Simulation summary

When Zn3P2O8 (#2) is calculated with r2SCAN+D3(BJ), the energy of formation is -2.14 eV per atom. In the lab, Zn3P2O8 (phase not stated) shows a formation enthalpy of -2892 kJ/mol (298 K).
We ran DFT-r2SCAN on PbSn2S3 (P-1) and found that its lattice constant a is 3.915 Å, its lattice constant b is 8.803 Å and its lattice constant c is 10.19 Å.
When URu2Si2 (#139) is calculated with HISS (remark: not the ground state), the net moment is 0.41 μB per atom.
We ran DFT-r2SCAN on a neutral vacant Pd site (next to 3 Cu, 2 In and 7 Pd) in Pd4CuIn (#12) (36-atom cell, from the pure elements) and found that its defect formation energy is 1.18 eV.
We ran DFT-HSE06 on the Zn5STe4 (100) surface (#44) (4.2 Å film) and found that its surface energy is 0.21 J/m².
We ran HSE12 on a neutral Ca-on-Ba antisite (site 1 of 5) in Ba5Ca (Amm2) (36-atom cell) and found that its density of states within about 0.4 eV of the Fermi level is 1.219 states/eV per atom.
We ran DFT-HSE06 on a slab cut parallel to the (110) plane of MgYPt2 (about 7 Å thick, with In for the outermost Mg) and found that its density of states within about 0.2 eV of the Fermi level is 0.270 states/eV per atom.
We ran DFT-r2SCAN on a neutral As interstitial in In6P3As2Sb (#6) (24-atom cell, from the pure elements) and found that its defect formation energy is 2.28 eV.
We ran r2SCAN+D3(BJ)-ATM on Ge substituting for In in MgLa3Pt2AuIn2 (#38) (1 in 8) and found that its density of states within about 0.4 eV of the Fermi level is 0.594 states/eV per atom.
We ran DFT (LDA) on the MgCdSSe (010) surface (#8) (8.3 Å film) and found that its electron affinity is 4.13 eV.
When a neutral vacant Mg site (11-fold site) in Mg8Au3Bi2 (#65) (26-atom cell) is calculated with mBEEF, the density of states within about 0.4 eV of the Fermi level is 0.319 states/eV per atom.
We ran DFT-HSE06 on Zn substituting for Mg in Mg2ScPd2 (#164) (1 in 12) and found that its density of states within about 0.4 eV of the Fermi level is 0.444 states/eV per atom.